DFT results

* NiCo6Ag [P4/mmm, no. 123]: HSE06 (remark: doubtful: the cell isn't fully relaxed) volume per atom 13 Å³ per atom
* Nb5MoC3N3 [P3m1, no. 156]: PBEsol volume per atom 11 Å³ per atom